{"compound": "trigonal PtSe₂(0001) on top of orthorhombic CaSc₂O₄(001)", "method": "r2SCAN+rVV10", "shortest distance across the interface [angstrom]": 2.81, "interfacial dipole energy [eV]": 0.17}